Crystal  Space group  Case  Functional  Remark  Result
hydroxylated m-HfO2(-111) surface with terminal OH, bridging OH and H2O coverages of 2.3, 2.3 and 2.3 nm⁻²  -  F atom (bonded to 2 Hf of the surface) of reacted F2 (split into 2 × F (on Hf)), areal coverage of 0.76 per square nanometer  PBEsol ΔSCF on r²SCAN+rVV10 geometries  its lab check passed, but had no case like this; other products may be lower  F 1s binding energy (referenced to the vacuum level of the adsorbate-free surface, calibrated to one measured line) 689.23 eV
β-Ga2O3 (010) surface without adsorbates  -  surface O atom (bonded to 2 Ga, and to Al of the adsorbate; level with the adsorbate-free surface's top heavy atom) beside reacted AlMe2Cl (split into CH3AlCl (on Ga and O) and CH3 (on Ga)), areal coverage of 0.73 per square nanometer  PBEsol ΔSCF on r²SCAN+rVV10 geometries  its lab check passed, but had no case like this; the surface is metastable, as it has a lower form; other products may be lower  O 1s binding energy (referenced to the vacuum level of the adsorbate-free surface, calibrated to one measured line) 536.84 eV; O 1s chemical shift referenced to the substrate's own O 1s line 0.42 eV
bare GaN(10-10) surface  -  ordered monolayer of the amine C10H6F17N (R-NH2 → RNH2*, R = 1H,1H,2H,2H-perfluorodecyl), 1-molecule cell, 3.04 molecules/nm²  r²SCAN+rVV10 on rev-vdW-DF2 geometries  this kind of calculation missed its lab check; such changes were mostly too negative; protons moved, so the layer isn't quite the equation's product  WF shift vs. uncoated substrate (flat-band vacuum-level step) 0.19 eV
α-cristobalite SiO2(101) with 4.9 single silanols per nm²  -  band of the O-H stretch of weakly hydrogen-bonded OH bonded to Si (the higher in wavenumber of 2 such; 3 modes per cell) at the reacting site before the step O-H* + RuCpEt(CO)2 → O-Ru(C5H5)(CO)2* + C2H6, 1.6 nm² cell  rev-vdW-DF2  -  average length of the stretching bonds 0.976 Å
Mo(C6H6)2* dissociation into Mo(C6H6)* and C6H6* on Mo(321) with 6.6 preadsorbed CO per nm²  -  A = 1.67 nm²  RPBE//rev-vdW-DF2  the saddle has no imaginary mode on a rigid slab; a lower path may have been missed  E_a,app (from the gas-phase reactant) 0.98 eV
amorphous 3:2:1 indium-gallium-zinc oxide  -  O atom (bonded to 2 In and 1 Ga; 2.92 Å from the defect) at interstitial H (charge +1; as a hydroxyl; nearest metals In at 2.6 Å, In at 2.7 Å, In at 2.7 Å, Ga at 2.8 Å and In at 3.0 Å)  r2SCAN meta-GGA  not checked against measurements; a learned potential made the glass; without the cell's charged background, about 0.2 eV higher per unit of positive charge; with the core hole its sign may differ  O 1s binding energy shift in the initial-state approximation, relative to the O mean in the pristine film -0.39 eV; initial-state O 1s core-level shift (CLS) from the same atom's binding energy in the pristine structure 0.00 eV
trinickel silicide  Pm-3m  ruthenium diffusion via vacancies, substituting for Ni, as a complex with a vacant Ni site  optB86b-vdW on r²SCAN geometries  not checked against measurements  solute–vacancy binding energy (positive = attractive) 0.13 eV
silicon–oxygen bond rupture by F⁻ together with NH4⁺ in water for the Si(CH3)(OH)2–OSi(OH)3 cluster representing a low-k organosilicate  -  3 extra explicit H2O, [preassociated etchant] = 1 M, associative mechanism  ωB97M-V/SMD//B3LYP-D4  this method missed its lab check  activation free energy at 25 °C (largest rise from the reactants or any earlier minimum) 58.3 kJ mol⁻¹; base-10 logarithm of the per-bond Eyring rate in s⁻¹ at 25 °C and a pre-associated etchant concentration of 1 mol L⁻¹ 2.6
Al(C2H5)3 adsorbed on Al-terminated θ-CuAl2(001) precovered with 2.2 hfac per nm²  -  1.83 nm² cell, hfac: hexafluoroacetylacetonate  optB88-vdW//rev-vdW-DF2  the same calculation in rev-vdW-DF2 missed its lab check on clean surfaces; the layer rearranges into a lower form than its reference; the search may have missed a lower arrangement of the layer; the clean surface's cell may differ in width; it binds differently on the clean surface  change in adsorption energy relative to the clean surface (positive = weaker binding) 0.31 eV
the reaction SiH3CH3* → SiH2CH3* + H* on Co/Si-terminated CoSi(100) precovered with 1.9 (EtCp) per nm²  -  1.56 nm² cell  harmonic transition-state theory on optB88-vdW//rev-vdW-DF2  the same calculation in rev-vdW-DF2 missed its lab check on clean surfaces' barriers  log10 of the reverse rate constant in s⁻¹ at 300 °C, per site at unit coverages 9.3; common logarithm of the reaction probability per surface collision from the gas phase at 300 °C, layer blocking not included 0.0
silicon (100)-(2×1) whose dimers each carry one NH2 and one hydrogen, with all NH2 on one side of the row  -  recoil ejection of Si from the surface, kick along the outward normal to Si, 4 Si-Si bonds to the surface, 3.49 Å below the highest atom, 1.18 nm² cell at 0 K  r²SCAN molecular dynamics  not checked against measurements  est. post-escape outward K.E. of Si (recoil energy 13.48 eV) 1.14 eV
(001)Si/HfO2 structure  -  Si atom (bonded to 1 B at 2.08 Å and 3 Si at 2.32 to 2.37 Å; bonded to the added B; 1.9 Å into the Si from the interface) at a Si dangling bond (backed by two Si and one O) with B in place of the Si (charge 0; 0.9 Å into the Si from the interface) in a stack  HSE06 ΔSCF  atoms' shifts narrowly missed their lab check; one small model of the interface; the frozen core made Si's shifts 12% too large in test molecules  Si 2p core-level shift relative to the same atom in the defect-free structure -0.04 eV
SiH3Cl* → SiH2Cl* + H* on Ni/Si-terminated NiSi(111) with 1.9 acac per nm²  -  1.54 nm² cell, acac: acetylacetonate  harmonic transition-state theory on RPBE//rev-vdW-DF2  getting through the layer probably has a higher barrier; the reactant is unbound in this method, so this means little  log₁₀ of the forward rate constant k_f (s⁻¹) at 200 °C 9.8; log₁₀ of the forward rate constant k_f (s⁻¹) at 300 °C 10.2; log₁₀ of the forward rate constant k_f (s⁻¹) at 400 °C 10.5
amorphous Ga-Zn oxide (Ga:Zn = 2:1)  -  O atom (bonded to 2 Ga and 1 Zn at 1.86 to 1.97 Å), defect-free, quenched sample 3  r2SCAN meta-GGA  such values missed their lab check; a learned potential made the glass  ¹⁷O QCC (C_Q) -4.73 MHz; asymmetry parameter of the nuclear quadrupole interaction 0.78
the aqueous conversion of [Ce(C2H3O2)2(H2O)6]²⁺ (bicapped square antiprismatic, singlet, ligand bound by 4 carboxyl O) to [Ce(C2H3O2)2(H2O)7]²⁺ (capped square antiprismatic, singlet, ligand bound by 2 carboxyl O)  -  balanced by liquid water; ligand, in any protonation state: acetate  ωB97M-V/SMD//B3LYP-D4 with no outer waters  not checked against measurements  standard Gibbs free energy change at 25 °C 23.0 kJ mol⁻¹
pristine α-Al2O3(0001)  -  surface Al atom (bonded to 3 O, and to N of the adsorbate; 0.3 Å above the adsorbate-free surface's top heavy atom) beside intact adsorbed HNEt2, areal coverage of 0.73 per square nanometer  PBEsol ΔSCF on r²SCAN+rVV10 geometries  -  Al 2p3/2 chemical shift referenced to the substrate's own Al 2p3/2 line -0.38 eV
3C-silicon carbide  F-43m  nearest-neighbor N_{C}–V_{Si} pair, 3C polytype, charge -1, spin 1, about C3v symmetry, nucleus: Si with 4 C at 1.83 to 1.91 Å, 1.83 Å from the atom with the most spin, mean of 6 alike  PBEsol on HSE06 geometries  -  Voronoi atomic spin population ρ 0.014 electrons
substitutional Zr at a site 2.2 Å below the W(110) surface  -  -  RPBE on rescaled rev-vdW-DF2 geometries  the same calculation in rev-vdW-DF2 missed its lab check on pure metals  E_sub (Zr replacing W, solid Zr and W as references) 0.06 eV; energy of segregation from the corresponding site 4.4 Å deep to this site (negative if favorable) 0.06 eV
6-atom Zn cluster on the bare, p(2×2)-reconstructed Ge(100) surface with buckled dimers  -  unreacted on the surface  HSE06+D3(BJ)//r²SCAN+rVV10  the same calculation in r2SCAN+rVV10 missed its lab check; may include a change of the surface itself; an atom lies within the surface  E(heaped or upright) − E(flat-lying) 0.72 eV
platinum silicide  Pnma  cleavage along the (100) plane, MnP-type, b < a < c, cleaved between atomic layers 0.81 Å apart, both faces Si-terminated  PBEsol on rescaled r²SCAN geometries  not checked against measurements; in r2SCAN the structure is unstable, or nearly so, even before it's strained; another cut of this plane is weaker  peak cohesive stress in unrelaxed cleavage, approximated by the stress at r2SCAN's peak-stress opening 28.2 GPa
amorphous InZnO_x (In/Zn = 1/1)  -  O atom (bonded to 2 In and 2 Zn; 3.65 Å from the defect) at interstitial H (charge +1; as a hydroxyl; nearest metals Zn at 2.5 Å, Zn at 2.5 Å, In at 2.6 Å, Zn at 2.9 Å and Zn at 2.9 Å)  LAK on r²SCAN geometries  such values missed their lab check; a learned potential made the glass; the sign means little, as η is near 1  ¹⁷O QCC (C_Q) -2.25 MHz
Y on Ru's site in amorphous Ru37Ta37N26  -  mean over sites  PBEsol on r²SCAN geometries  not checked against measurements; a learned potential made the glass; some hops differ from the host atom's; only 1 site gave a value; sites were chosen for an easy hop of the host's atom  vacancy binding energy, E_b, with a neighbouring Ru vacancy (positive if attractive) 0.22 eV
transition state of the gas-phase ligand exchange Ir(acac)(CO)2 + TiCl4 → IrCl(CO)2 + Ti(acac)Cl3  -  singlet path, step 2 of 2; acac: acetylacetonate  ωB97X-D3(BJ)  -  distance between the Ti and O atoms that become bonded in the reaction 1.89 Å; bond order (Mayer) of the Ti–O bond formed on going from reactants to products 1.06
hydroxylated anatase TiO2(001) surface (4.7 terminal OH/nm²)  -  C atom (bonded to 2 H and 2 C; one of 2 alike) of intact adsorbed butanal, areal coverage of 0.78 per square nanometer  r²SCAN ΔSCF on r²SCAN+rVV10 geometries  not checked against measurements; the real surface's full reconstruction is left out; at best metastable, as a reacted form is lower; a bond of the surface opens  core-level C 1s binding-energy shift (relative to C bonded to 2 H and 2 C in gaseous butanal, a mean over 2 such atoms) -0.40 eV; initial-state part of the C 1s shift (relative to C bonded to 2 H and 2 C in gaseous butanal, a mean over 2 such atoms) 0.82 eV; final-state (screening) part of the C 1s shift (relative to C bonded to 2 H and 2 C in gaseous butanal, a mean over 2 such atoms) -1.22 eV